Computed values

Calculations on CdZnTe₂(110) contacted by V with r2SCAN with HSE06 band edges (remark: this method failed a lab check: a barrier's change between two contacts on one III–V crystal; this method failed a lab check: a barrier's change between two nitrides or other such compounds on Si or Ge) yield a barrier height ΦBn of 0.274 eV and a barrier height ΦBp of 1.20 eV.